First-principles data

At the r2SCAN level, As6Ca5Ga2 (space group Pbam) shows a highest polar longitudinal optical phonon frequency of 269 1/cm.

According to r2SCAN, strontium hexafluorogermanate (space group R-3) has a highest polar longitudinal optical phonon frequency of 669 1/cm.

According to r²SCAN and r²SCAN+rVV10, Ca3Se2Te (space group P-3m1) has a highest polar longitudinal optical phonon frequency of 254 1/cm.

At the r2SCAN level, layered perovskite La2Li2O10Ti3 shows a highest polar longitudinal optical phonon frequency of 888 1/cm.

At the r2SCAN level, CuLi2Sb (space group F-43m) shows a highest polar longitudinal optical phonon frequency of 362 1/cm.

According to r2SCAN, Al2As2Cs2O7 (space group Imm2) has a highest polar longitudinal optical phonon frequency of 965 1/cm.

At the r²SCAN+U and HSE06 level, Bi2CaMnO6 (space group R3) shows a highest polar longitudinal optical phonon frequency of 666 1/cm.

At the r²SCAN and HSE06 level, CCl2Eu2N2 (space group C2/m) shows a highest polar longitudinal optical phonon frequency of 2112 1/cm.